crystal & case & theory & remark & relaxation volume of the defect with charge -1, electron chemical potential at the VBM [Å3] & relaxation volume at charge -1, Fermi level at the bottom of the conduction band [Å3] & dΔE_f/dε for (001) in-plane biaxial strain (positive in tension), q = -1, εF = 0 at the VBM [meV/%] & strain derivative of the defect formation energy under uniaxial tension along [100], charge state -1, Fermi level at the VBM [meV/%] \\
\hline
hexagonal gallium nitride & substitutional Sr impurity at the Ga site, global-minimum configuration found for each charge state & DD-r2SCAN & not checked against measurements & 15.6 & 9.5 & -316 & -106 \\